{"compound": "Ta2NbW3", "space_group": "Pm", "method": "revPBE", "remark": "doubtful: it includes the strain energy of another functional's geometry", "energy of mixing from NbW and TaW in the Amm2 structure [meV/atom]": -10.76}